Crystal & Symmetry & Method & Elastic constant (C44) [GPa] & Elastic constant (C55) [GPa] & Elastic constant (C66) [GPa] & Elastic constant (C15) [GPa] & Elastic constant (C25) [GPa] & Elastic constant (C35) [GPa] \\
\hline
Sc$_{4}$CTe$_{2}$S & P2/m, no. 10 & r2SCAN & 67.6 & 57.4 & 67.9 & -4.1 & 11.9 & -1.8 \\
Nb$_{2}$Te$_{3}$ & P2$_{1}$/m, no. 11 & r2SCAN & 46.5 & 33.0 & 26.8 & 29.8 & 8.5 & 17.0 \\